Calculated properties

R-niobium pentoxide (#12), niobium vacancy, at the defect's most favorable μ limit by r2SCAN with HSE06 band edges → energy of defect formation with the Fermi level at the gap centre 5.60 eV